Simulation summary

compound & system & functional & remark & result \\
\hline
a-Ga-Zn-O (cation ratio Ga:Zn = 1:1) & Ga atom (neighbours O at 1.82, 1.83, 1.86 and 1.90 Å; nearest metal Ga at 3.10 Å; 4.42 Å from the defect) at an O vacancy holding one H (charge 0; as H on metal; the missing O was bonded to 2 Ga and 1 Zn; nearest metals Ga at 1.6 Å, Ga at 1.9 Å, Zn at 2.5 Å, Zn at 3.0 Å and Zn at 3.3 Å) & HSE06 on r²SCAN geometries & a learned potential made the glass; this form is never the stable one in HSE06 & net s spin on the atom (in its PAW sphere) 0.001 electrons; net p spin on the atom (in its PAW sphere) 0.001 electrons; net d spin on the atom (in its PAW sphere) 0.001 electrons \\
amorphous In-Zn oxide (In:Zn = 1:2) & O atom (neighbours Zn at 1.97 Å (which has 4 O), Zn at 2.02 Å (4 O), Zn at 2.03 Å (4 O), In at 2.10 Å (4 O); 3.08 Å from the defect) at an O vacancy (charge +1; the missing O was bonded to 1 In and 3 Zn; nearest metals Zn at 1.7 Å, In at 1.8 Å, Zn at 2.2 Å, Zn at 2.7 Å and In at 3.2 Å) & LAK on r²SCAN geometries & a learned potential made the glass; it may ionize in a larger cell; this form is never the stable one in HSE06 & net s spin on the atom (in its PAW sphere) 0.007 electrons; net p spin on the atom (in its PAW sphere) 0.077 electrons \\
a-In-Zn-O (cation ratio In:Zn = 1:3) & Zn atom (neighbours O at 1.89, 1.99, 2.06 and 2.09 Å; nearest metal In at 2.99 Å; 3.25 Å from the defect) at an O vacancy holding two H (charge +1; as two H on metals; the missing O was bonded to 2 In and 2 Zn; nearest metals Zn at 1.8 Å, Zn at 2.4 Å, In at 2.5 Å, In at 2.6 Å and Zn at 2.7 Å) & HSE06 on r²SCAN geometries & a learned potential made the glass; the structure isn't a minimum in HSE06; this form is never the stable one in HSE06 & net s spin on the atom (in its PAW sphere) -0.001 electrons; net p spin on the atom (in its PAW sphere) -0.002 electrons; net d spin on the atom (in its PAW sphere) 0.002 electrons \\
non-crystalline In–Ga–Zn oxide with [In]:[Ga]:[Zn] = 2:1:1 & O atom (neighbours Ga at 1.89 Å (which has 4 O), Ga at 1.91 Å (4 O), In at 2.17 Å (5 O); 3.03 Å from the defect) at an O vacancy (charge +1; the missing O was bonded to 3 In; nearest metals In at 1.8 Å, In at 2.1 Å, In at 2.3 Å, In at 3.1 Å and Ga at 3.3 Å) & r2SCAN & a learned potential made the glass; it may ionize in a larger cell; this form is never the stable one in HSE06 & net s spin on the atom (in its PAW sphere) 0.010 electrons; net p spin on the atom (in its PAW sphere) 0.045 electrons \\
amorphous InGaZnO$_{4}$ & In atom (neighbours O at 2.12, 2.14, 2.19, 2.20, 2.22 and 2.33 Å; nearest metal In at 3.16 Å; 4.0 Å from the defect) at an O vacancy (charge +1; the missing O was bonded to 2 Ga and 1 Zn; nearest metals Ga at 1.8 Å, Ga at 1.8 Å, Zn at 2.4 Å, Ga at 3.9 Å and In at 3.9 Å) & r2SCAN & a learned potential made the glass; this form is never the stable one in HSE06 & net s spin on the atom (in its PAW sphere) -0.001 electrons; net p spin on the atom (in its PAW sphere) 0.000 electrons; net d spin on the atom (in its PAW sphere) 0.000 electrons \\
non-crystalline In–Ga–Zn oxide with [In]:[Ga]:[Zn] = 2:1:2 & Zn atom (neighbours O at 1.94, 1.94, 1.99 and 2.27 Å; H at 1.70 Å; nearest metal In at 3.02 Å; 1.7 Å from the defect) at interstitial H (charge 0; as H on metal; nearest metals Zn at 1.7 Å, Zn at 2.8 Å, Ga at 2.9 Å, In at 3.2 Å and In at 3.3 Å) & LAK on r²SCAN geometries & a learned potential made the glass; the structure isn't a minimum in HSE06; this form is never the stable one in HSE06 & net s spin on the atom (in its PAW sphere) -0.002 electrons; net p spin on the atom (in its PAW sphere) 0.010 electrons; net d spin on the atom (in its PAW sphere) 0.091 electrons \\
amorphous In-Ga-Zn oxide (In:Ga:Zn = 1:3:2) & O atom (neighbours Ga at 1.83 Å (which has 3 O), Ga at 1.86 Å (4 O), Zn at 1.94 Å (4 O); 3.04 Å from the defect) at an O vacancy (charge +1; the missing O was bonded to 3 Ga; nearest metals Ga at 1.9 Å, Ga at 1.9 Å, Ga at 2.1 Å, Ga at 3.5 Å and Ga at 3.6 Å) & LAK on r²SCAN geometries & a learned potential made the glass; this form is never the stable one in HSE06 & net s spin on the atom (in its PAW sphere) 0.007 electrons; net p spin on the atom (in its PAW sphere) 0.054 electrons \\
a-Ga-Zn-O (cation ratio Ga:Zn = 1:2) & Ga atom (neighbours O at 1.79, 1.83 and 1.88 Å; nearest metal Zn at 3.03 Å; 1.58 Å from the defect) with the most spin in its sphere at an O vacancy (charge +1; the missing O was bonded to 1 Ga and 3 Zn; nearest metals Ga at 1.6 Å, Zn at 2.0 Å, Zn at 2.2 Å, Zn at 2.3 Å and Zn at 3.2 Å) & r2SCAN & a learned potential made the glass; this form is never the stable one in HSE06 & net s spin on the atom (in its PAW sphere) 0.087 electrons; net p spin on the atom (in its PAW sphere) 0.110 electrons; net d spin on the atom (in its PAW sphere) 0.008 electrons \\
amorphous Ga$_{2}$O$_{3}$ & Ga atom (neighbours O at 1.89, 1.90, 1.91, 1.95 and 1.99 Å; nearest metal Ga at 2.85 Å; 4.05 Å from the defect) at an O vacancy (charge +1; the missing O was bonded to 3 Ga; nearest metals Ga at 1.7 Å, Ga at 1.7 Å, Ga at 2.5 Å, Ga at 3.1 Å and Ga at 3.1 Å) & r2SCAN & a learned potential made the glass; this form is never the stable one in HSE06 & net s spin on the atom (in its PAW sphere) 0.003 electrons; net p spin on the atom (in its PAW sphere) 0.002 electrons; net d spin on the atom (in its PAW sphere) 0.001 electrons \\
amorphous In-Ga-Zn oxide (In:Ga:Zn = 3:1:2) & In atom (neighbours O at 2.07, 2.10, 2.11, 2.21 and 2.41 Å; nearest metal Zn at 3.01 Å; 2.28 Å from the defect) at an O vacancy (charge +1; the missing O was bonded to 4 In; nearest metals In at 1.9 Å, In at 2.2 Å, In at 2.3 Å, In at 2.4 Å and Ga at 3.4 Å) & LAK on r²SCAN geometries & a learned potential made the glass; it may ionize in a larger cell & net s spin on the atom (in its PAW sphere) 0.002 electrons; net p spin on the atom (in its PAW sphere) 0.000 electrons; net d spin on the atom (in its PAW sphere) 0.004 electrons \\
non-crystalline In–Ga–Zn oxide with [In]:[Ga]:[Zn] = 10:1:1 & In atom (neighbours O at 2.04, 2.06, 2.07 and 2.08 Å; nearest metal Ga at 2.93 Å; 2.25 Å from the defect) at an O vacancy (charge +1; the missing O was bonded to 3 In; nearest metals In at 2.0 Å, In at 2.2 Å, In at 2.3 Å, In at 3.1 Å and In at 3.6 Å) & LAK on r²SCAN geometries & a learned potential made the glass; it may ionize in a larger cell; this form is never the stable one in HSE06 & net s spin on the atom (in its PAW sphere) 0.010 electrons; net p spin on the atom (in its PAW sphere) 0.013 electrons; net d spin on the atom (in its PAW sphere) 0.007 electrons \\
amorphous In-Ga oxide (In:Ga = 3:1) & O atom (neighbours Ga at 2.02 Å (which has 4 O), In at 2.16 Å (5 O), In at 2.22 Å (5 O), In at 2.26 Å (5 O); 2.65 Å from the defect) at an O vacancy (charge +1; the missing O was bonded to 4 In; nearest metals In at 2.2 Å, In at 2.3 Å, In at 2.3 Å, In at 2.4 Å and In at 3.6 Å) & HSE06 on r²SCAN geometries & a learned potential made the glass; it may ionize in a larger cell; this form is never the stable one in HSE06 & net s spin on the atom (in its PAW sphere) 0.008 electrons; net p spin on the atom (in its PAW sphere) 0.032 electrons \\
non-crystalline In–Ga–Zn oxide with [In]:[Ga]:[Zn] = 1:3:6 & O atom (neighbours Ga at 1.90 Å (which has 3 O), Zn at 1.93 Å (4 O), Zn at 1.99 Å (4 O), Zn at 2.28 Å (5 O); 2.73 Å from the defect) at an O vacancy (charge +1; the missing O was bonded to 2 Ga and 1 Zn; nearest metals Ga at 1.8 Å, Zn at 2.2 Å, Ga at 2.3 Å, Zn at 3.1 Å and Ga at 3.1 Å) & HSE06 on r²SCAN geometries & a learned potential made the glass; it may ionize in a larger cell; this form is never the stable one in HSE06 & net s spin on the atom (in its PAW sphere) 0.009 electrons; net p spin on the atom (in its PAW sphere) 0.053 electrons \\
non-crystalline In–Ga–Zn oxide with [In]:[Ga]:[Zn] = 1:2:1 & O atom (neighbours Ga at 1.89 Å (which has 3 O), Ga at 1.90 Å (5 O), Ga at 2.09 Å (5 O), Zn at 2.23 Å (5 O); 3.09 Å from the defect) at an O vacancy (charge +1; the missing O was bonded to 2 Ga and 1 Zn; nearest metals Ga at 1.7 Å, Zn at 2.0 Å, Ga at 2.6 Å, Zn at 3.4 Å and Ga at 3.5 Å) & LAK on r²SCAN geometries & a learned potential made the glass; this form is never the stable one in HSE06 & net s spin on the atom (in its PAW sphere) 0.007 electrons; net p spin on the atom (in its PAW sphere) 0.049 electrons \\
a-In-Zn-O (cation ratio In:Zn = 1:1) & H atom (neighbours Zn at 1.74 Å (which has 4 O), Zn at 1.76 Å (4 O); nearest O at 2.30 and 2.36 Å) with the most spin in its sphere at interstitial H (charge 0; as H on metal; nearest metals Zn at 1.7 Å, Zn at 1.8 Å, In at 3.0 Å, In at 3.1 Å and Zn at 3.2 Å) & LAK on r²SCAN geometries & a learned potential made the glass; the structure isn't a minimum in HSE06; this form is never the stable one in HSE06 & net s spin on the atom (in its PAW sphere) 0.175 electrons \\
non-crystalline In–Ga–Zn oxide with [In]:[Ga]:[Zn] = 1:1:4 & O atom (neighbours Ga at 1.83 Å (which has 3 O), Zn at 1.94 Å (4 O), Zn at 1.99 Å (4 O), In at 2.53 Å (5 O); 2.96 Å from the defect) at an O vacancy (charge +1; the missing O was bonded to 1 Ga and 2 Zn; nearest metals Ga at 1.7 Å, Zn at 1.9 Å, Zn at 2.8 Å, Ga at 3.3 Å and Zn at 3.4 Å) & r2SCAN & a learned potential made the glass; this form is never the stable one in HSE06 & net s spin on the atom (in its PAW sphere) 0.003 electrons; net p spin on the atom (in its PAW sphere) 0.059 electrons \\
amorphous In-Ga-Zn oxide (In:Ga:Zn = 3:2:1) & O atom (neighbours In at 2.07 Å (which has 4 O), In at 2.26 Å (6 O), In at 2.30 Å (5 O), In at 2.33 Å (5 O); 2.94 Å from the defect) at an O vacancy (charge +1; the missing O was bonded to 3 In; nearest metals In at 2.1 Å, In at 2.4 Å, In at 3.2 Å, In at 3.3 Å and Ga at 3.5 Å) & HSE06 on r²SCAN geometries & a learned potential made the glass; it may ionize in a larger cell; this form is never the stable one in HSE06 & net s spin on the atom (in its PAW sphere) 0.012 electrons; net p spin on the atom (in its PAW sphere) 0.011 electrons \\
non-crystalline In–Ga–Zn oxide with [In]:[Ga]:[Zn] = 1:4:1 & Ga atom (neighbours O at 1.81, 1.81 and 1.86 Å; nearest metal In at 2.83 Å; 3.08 Å from the defect) at an O vacancy holding one H (charge 0; as H on metal; the missing O was bonded to 3 Ga; nearest metals Ga at 1.8 Å, Ga at 2.0 Å, Ga at 2.3 Å, In at 2.9 Å and Zn at 3.1 Å) & HSE06 on r²SCAN geometries & a learned potential made the glass; the structure isn't a minimum in HSE06; this form is never the stable one in HSE06 & net s spin on the atom (in its PAW sphere) 0.014 electrons; net p spin on the atom (in its PAW sphere) 0.041 electrons; net d spin on the atom (in its PAW sphere) 0.016 electrons \\
non-crystalline In–Ga–Zn oxide with [In]:[Ga]:[Zn] = 5:1:3 & O atom (neighbours Ga at 1.81 Å (which has 4 O), Zn at 1.94 Å (4 O), In at 2.27 Å (5 O); 2.98 Å from the defect) at an O vacancy (charge +1; the missing O was bonded to 4 In; nearest metals In at 2.0 Å, In at 2.0 Å, In at 2.3 Å, In at 3.6 Å and In at 3.7 Å) & r2SCAN & a learned potential made the glass; it may ionize in a larger cell; this form is never the stable one in HSE06 & net s spin on the atom (in its PAW sphere) 0.006 electrons; net p spin on the atom (in its PAW sphere) 0.043 electrons \\
amorphous In-Ga oxide (In:Ga = 1:1) & O atom (neighbours Ga at 1.96 Å (which has 5 O), In at 2.10 Å (6 O), In at 2.27 Å (5 O), In at 2.37 Å (4 O); 2.84 Å from the defect) at an O vacancy (charge +1; the missing O was bonded to 2 In and 1 Ga; nearest metals In at 2.0 Å, Ga at 3.1 Å, In at 3.1 Å, Ga at 3.2 Å and Ga at 3.2 Å) & r2SCAN & a learned potential made the glass; this form is never the stable one in HSE06 & net s spin on the atom (in its PAW sphere) 0.008 electrons; net p spin on the atom (in its PAW sphere) 0.047 electrons \\
non-crystalline In–Ga–Zn oxide with [In]:[Ga]:[Zn] = 2:3:1 & Zn atom (neighbours O at 1.99, 2.04, 2.08, 2.10 and 2.11 Å; H at 1.85 Å; nearest metal Ga at 2.98 Å; 1.85 Å from the defect) at interstitial H (charge 0; as H on metal; nearest metals Zn at 1.9 Å, Zn at 1.9 Å, In at 2.8 Å, In at 3.0 Å and Ga at 3.2 Å) & r2SCAN & a learned potential made the glass; this form is never the stable one in HSE06 & net s spin on the atom (in its PAW sphere) -0.009 electrons; net p spin on the atom (in its PAW sphere) -0.003 electrons; net d spin on the atom (in its PAW sphere) 0.077 electrons \\
non-crystalline In–Ga–Zn oxide with [In]:[Ga]:[Zn] = 5:1:6 & In atom (neighbours O at 2.07, 2.07, 2.13, 2.20 and 2.31 Å; nearest metal Ga at 3.21 Å; 3.05 Å from the defect) at interstitial H (charge 0; as H on metal; nearest metals Zn at 1.7 Å, Zn at 1.8 Å, Ga at 2.9 Å, In at 3.0 Å and Zn at 3.1 Å) & LAK on r²SCAN geometries & a learned potential made the glass; the structure isn't a minimum in HSE06; this form is never the stable one in HSE06 & net s spin on the atom (in its PAW sphere) -0.002 electrons; net p spin on the atom (in its PAW sphere) -0.002 electrons; net d spin on the atom (in its PAW sphere) 0.000 electrons \\
a-In-Ga-O (cation ratio In:Ga = 1:2) & O atom (neighbours Ga at 1.85 Å (which has 4 O), Ga at 1.88 Å (4 O), In at 2.09 Å (5 O); 2.36 Å from the defect) at interstitial H (charge 0; as H on metal; nearest metals Ga at 2.0 Å, Ga at 2.7 Å, Ga at 2.8 Å, Ga at 3.0 Å and Ga at 3.1 Å) & r2SCAN & a learned potential made the glass; this form is never the stable one in HSE06 & net s spin on the atom (in its PAW sphere) 0.005 electrons; net p spin on the atom (in its PAW sphere) 0.040 electrons \\
amorphous In-Ga-Zn oxide (In:Ga:Zn = 1:1:2) & Ga atom (neighbours O at 1.88, 1.93, 1.93 and 2.07 Å; nearest metal Zn at 2.81 Å; 1.76 Å from the defect) at an O vacancy (charge +1; the missing O was bonded to 2 Ga and 1 Zn; nearest metals Ga at 1.5 Å, Ga at 1.8 Å, Zn at 2.0 Å, In at 3.2 Å and Zn at 3.2 Å) & HSE06 on r²SCAN geometries & a learned potential made the glass; the structure isn't a minimum in HSE06; this form is never the stable one in HSE06 & net s spin on the atom (in its PAW sphere) 0.023 electrons; net p spin on the atom (in its PAW sphere) 0.050 electrons; net d spin on the atom (in its PAW sphere) 0.016 electrons \\